Calculated properties

crystal; symmetry; system; method; remark; Arrhenius activation energy at 300 °C of the net-transport (not tracer) diffusivity of whole formula units (along a) [eV]; log10 of the net-transport (not tracer) diffusivity of whole formula units in cm²/s at 100 °C (along a); log10 of the net-transport (not tracer) diffusivity of whole formula units in cm²/s at 300 °C (along a); log10 of the net-transport (not tracer) diffusivity of whole formula units in cm²/s at 400 °C (along a); prefactor of the net-transport (not tracer) diffusivity of whole formula units (along a) [cm²/s]; activation volume of the net-transport (not tracer) diffusivity of whole formula units (along a) [atomic volumes]
Al6Re; Cmcm; stoichiometric compound; r2SCAN + transition-state theory with r2SCAN vibrations; "this method missed its lab check on diffusion in compounds; a lower path may exist"; 3.93; -50.7; -32.2; -27.1; 200; -0.99